First-principles data

r²SCAN+rVV10 run on monoclinic Au3(AsF6)2F6 in P2_1/c finished: electrons per atom (filled shells, F 2p) = 5.5, band centre from the valence band top (filled shells, F 2p) = -3.58 eV
r²SCAN+rVV10 run on TiNbTe4 in P2/m finished: formation energy = -0.66 eV/atom
r²SCAN run on tetragonal La2Pd5Cu2In in P4/mbm finished: interband ε2 (3 eV) = 12, interband ε2 (5 eV) = 8.2
r²SCAN run on orthorhombic MoCuAl2 in Cmmm finished: interband ε2 (0.5 eV) = 29, interband ε2 (0.75 eV) = 30, interband ε2 (1 eV) = 21, interband ε2 (1.25 eV) = 20, interband ε2 (1.5 eV) = 22, interband ε2 (2 eV) = 20
r²SCAN+rVV10 run on hexagonal CaCu in P6_3/mmc finished: absorption of a small sphere in water (400 to 700 nm) = 46 μm²/μm³, absorption of a small sphere in water (700 to 1350 nm) = 5.8 μm²/μm³
HSE06 run on cubic EuMn7O12 in Im-3 finished: calculated band gap = 0.00 eV
r²SCAN run on rhombohedral MgCuGa2 in R3m finished: field gradient Vzz (Mg) = -0.98 ×10²¹ V/m², field gradient's asymmetry (Mg) = 0.00, quadrupole coupling size (Mg) = 4.70 MHz, highest NQR line (Mg) = 1.41 MHz, field gradient Vzz (Cu) = 1.70 ×10²¹ V/m², field gradient's asymmetry (Cu) = 0.00
r²SCAN run on orthorhombic CsIrTeO6 in Imma finished: energy above hull = 3 meV/atom, cohesive energy = 4.20 eV/atom, density = 6.94 g/cm³, formation energy with spin-orbit coupling = -1.199 eV/atom
r²SCAN run on orthorhombic Zr2Fe3Ga4 in Fmmm finished: states at the Fermi level = 0.34 per eV per atom
r²SCAN run on La2NiAu2 in C2/m finished: electrons per atom (filled shells, Au 5d) = 9.6, band centre from the Fermi level (filled shells, Au 5d) = -5.00 eV
r²SCAN + SOC run on tetragonal Hf2FeNiBi2 in I-42d finished: valence spin splitting = 19 meV, valence spin splitting coefficient α = 0.09 eV Å, conduction spin splitting = 2 meV
r²SCAN run on tetragonal SrPd4SbAs2 in P4/mmm finished: shear modulus = 28.5 GPa, Young's modulus = 78.3 GPa, Poisson ratio = 0.37, density = 8.26 g/cm³, hydrostatic bulk modulus = 104 GPa, universal anisotropy index = 0.72
r²SCAN run on tetragonal LaRu2Sb2 in P4/nmm finished: volume = 21.6 Å³/atom
r²SCAN+rVV10 run on Mn2SnS6 in C2/m finished: magnetic moment = 0.00 μB/atom
r²SCAN+rVV10 run on CuCd2InSe4 in Cm finished: elastic constant (C11) = 86.6 GPa, elastic constant (C12) = 40.6 GPa, elastic constant (C13) = 46.3 GPa, elastic constant (C22) = 81.2 GPa, elastic constant (C23) = 44.7 GPa, elastic constant (C33) = 75.0 GPa
r²SCAN run on orthorhombic Sn3GeO8 in Immm finished: electron effective mass = 0.23 m_e
r²SCAN+rVV10 run on monoclinic CaLa2ScBi4 in P2/m finished: interband ε2 (3 eV) = 13, interband ε2 (5 eV) = 9.7
r²SCAN+rVV10 run on triclinic C26H22N6S8 in P-1 finished: colour CIELAB (L*) = 40, colour CIELAB (a*) = 16, colour CIELAB (b*) = 1, colour CIELAB (C*) = 16
r²SCAN+U run on monoclinic Y4U2O11 in C2 finished: hole mass (along b) = 8.7 m_e, hole mass (at 5° from [10−1]) = 19 m_e
r²SCAN run on trigonal CeMg2Rh3 in P-3m1 finished: permittivity at 633 nm (ε1) = 0.05, permittivity at 633 nm (ε2) = 25
r²SCAN run on Ti3AuIn2 in P4/mmm finished: resistivity times mean free path along worst axis = 90.8 ×10⁻¹⁶ Ω m², spin polarisation of current = -4 %
r²SCAN+rVV10 run on monoclinic C9H6CoN8O2 in C2 finished: elastic constant (C11) = 25.2 GPa, elastic constant (C12) = 17.4 GPa, elastic constant (C13) = 26.8 GPa, elastic constant (C22) = 42.9 GPa, elastic constant (C23) = 33.6 GPa, elastic constant (C33) = 110 GPa
r²SCAN run on Ti12CoGa3 in Pmm2 finished: mean Bader charge (Ti) = 0.59 e, mean Bader charge (Co) = -2.00 e, mean Bader charge (Ga) = -1.70 e
r²SCAN run on orthorhombic ZrBeHg in Cmcm finished: resistivity times mean free path along worst axis = 50.1 ×10⁻¹⁶ Ω m²